Compound & Symmetry & System & Method & Remark & Result \\
\hline
monoclinic HfO2 & P21/c & Sn on Hf's site next to a vacancy of O, charge 0, on the O site with 3 Hf at 2.04 to 2.14 Å & r2SCAN & - & Bader charge of O (one atom 2.3 Å from the defect's centre) -1.29 e; Bader charge of O (one atom 2.4 Å from the defect's centre) -1.29 e; Bader charge of O (one atom 2.5 Å from the defect's centre) -1.33 e; Bader charge of Hf (one atom 2.6 Å from the defect's centre) 2.56 e; Bader charge of O (one atom 2.6 Å from the defect's centre) -1.33 e; Bader charge of Hf (one atom 2.9 Å from the defect's centre) 2.58 e \\
CH₃-functionalized a-SiO₂ with 4.1 Si-CH₃ sites per nm² & - & surface O atom (bonded to Si, and to Si of the adsorbate; 2.3 Å below the adsorbate-free surface's top heavy atom) beside reacted SiCl4 (split into Cl3Si (on O) and Cl (on Si)), surface coverage 0.69 nm⁻² & r2SCAN on r2SCAN+rVV10 geometries & one small patch, and a learned potential made the glass; other products may be lower & Bader charge of O (ground state) -1.61 e; Bader charge of O (with the core hole, counting its charge) -0.91 e \\
amorphous Al2O3 with 7.2 OH per nm² & - & O atom (in CH3O3S; bonded to S; accepting an H bond from O; one of 2 alike) of reacted MeSO3H (split into CH3O3S (on Al) and H (on O)), coverage 0.90 per nm² & r2SCAN on r2SCAN+rVV10 geometries & one small patch, and a learned potential made the glass; the surface is metastable, as it has a lower form; other products may be lower & Bader charge of O (ground state) -1.35 e; Bader charge of O (with the core hole, counting its charge) -0.75 e; adsorbate's gain of Bader electrons with the core hole (which overstates the charge transfer) 0.10; range of the initial-state O 1s shifts over the like atoms (highest less lowest) 0.19 eV \\